{"formula": "a-InGaZnO₄ (low density, 5.24 g/cc)", "case": "O atom (neighbours Ga at 1.90 Å (which has 4 O), Ga at 1.96 Å (3 O), Ga at 1.99 Å (4 O); 2.03 Å from the defect) at an O vacancy (charge 0; the missing O was bonded to 2 Ga and 1 Zn; nearest metals Ga at 1.7 Å, Ga at 1.8 Å, Zn at 1.9 Å, Zn at 2.9 Å and Zn at 3.6 Å)", "xc": "r2SCAN", "remark": "not checked against measurements; a learned potential made the glass; with the core hole its sign may differ", "ΔE_B(O 1s, initial state) with respect to the pristine-film O average [eV]": 0.62, "initial-state ΔBE(O 1s) vs. the same atom without the defect [eV]": 0.64}